Calculated properties

We ran GGA-PBEsol on monoclinic rubidium tin zinc telluride (Rb2SnZn2Te4) (C2/m) and found that its volume is 33.1 Å³ per atom.